Calculated properties

| Formula | Symmetry | System | Method | Remark | A_iso(¹¹⁵In) [MHz] | b(¹¹⁵In) (A∥ = a + 2b) [MHz] |
|---|---|---|---|---|---|---|
| InGaZnO₄ (indium gallium zinc oxide) | P2/m | W(In)–Mg(Zn) complex, Ga and Zn ordered in rows, charge +1, spin 1, on the In site with 6 O at a mean 2.19 Å, about C1 symmetry, nucleus: In with 6 O at 2.15 to 2.23 Å, 3.32 Å from the atom with the most spin | DD-PBE0 on HSE06 geometries | sensitive to the k-mesh; the isotropic part lacks core polarization | 238 | 2.64 |
| bixbyite diindium trioxide | Ia3̄ | Ag(In) center, charge -1, spin 1/2, on the In site with 6 O at a mean 2.19 Å, about C2 symmetry, nucleus: In with 6 O at 2.13 to 2.25 Å, 3.43 Å from the atom with the most spin, mean of 2 alike | PBEsol on HSE06 geometries | the isotropic part lacks core polarization | -19.3 | 0.30 |
| zinc-blende indium monophosphide | F4̄3m | V(In)–N(P) complex, charge -2, spin 1/2, about Cs symmetry, nucleus: In with 4 P at 2.55 to 2.58 Å, 2.55 Å from the atom with the most spin | r²SCAN on HSE06 geometries | the isotropic part lacks core polarization; in a test radical the isotropic part was over 25% off the all-electron value | -86.1 | -1.33 |
| monoclinic hafnium(IV) oxide | P2₁/c | Si(Hf)–In(Hf) complex, charge 0, spin 1/2, about C1 symmetry, nucleus: In with 6 O at 2.09 to 2.32 Å, part of the defect, 2.95 Å from the atom with the most spin | HSE | a lower, rearranged state exists; the isotropic part lacks core polarization | -12.1 | 1.04 |